Task: estimate the hybrid DFT (HSE06) result for Tl16Hg7NbTe16 (P1).
Answer: computed energy band gap 0.88 eV

Q: What does r2SCAN+rVV10 give for Ho2MgTe4 (Fd-3m, No. 227) (remark: 4f levels left out)?
A: The computed energy band gap is 0.98 eV.

Task: estimate the DFT (r2SCAN) result for a neutral V_Pd center in ScPd6Bi (P4/mmm, No. 123).
Answer: change in total cell magnetization due to one vacancy 0.00 μB

Task: estimate the PBE0 result for SrMg2O3 (Immm, No. 71).
Answer: formation energy -2.74 eV per atom

Q: What does DFT (r2SCAN) give for MgAl30N32Po (P-43m, No. 215) (spin-paired calculation)?
A: The density is 3.60 g/cm^3 and the cohesion energy is 5.59 eV per atom.

Q: What does RPBE give for the (001) face of Ba2GeS4 (Pnma, No. 62) (remark: relaxed again to a volume 9% larger than its try's)?
A: The energy of carbon adsorption with the revised Perdew–Burke–Ernzerhof (RPBE) functional is 4.59 eV.

Task: estimate the r2SCAN+rVV10 result for pilsenite (Bi4Te3).
Answer: lowest antisite pair formation energy 0.04 eV

Task: estimate the the study of a defect (r2SCAN, against HSE06's band edges) result for interstitial H in Cd2OTe (I-42d).
Answer: mid-gap defect formation energy in the most favourable chemical-potential limit -0.01 eV

Q: What does an optimally tuned hybrid (PBE-based, with a spin-orbit correction) give for spinel ZnGa2O4 (Fd-3m, No. 227)?
A: The computed band gap indirectness (E_dir − Eg) from the optimally tuned hybrid is 0.19 eV.

Q: What does r2SCAN+U give for MnFeGaO4 (Imma, No. 74)?
A: The bulk elastic modulus is 179 GPa.

Task: estimate the DFT-PBEsol result for LaTi7Ta8C16 (P-1, No. 2).
Answer: net spin moment 0.00 μ_B/atom

Task: estimate the the study of a defect in HSE06 (in r2SCAN's lattice) result for a Ni_i center in wurtzite-stannite Cu2HgGeS4.
Answer: depth of the defect donor level from the conduction band edge (HSE06 hybrid functional) 0.33 eV and HSE06 trap depth of the deepest defect level, relative to the nearest band edge 0.33 eV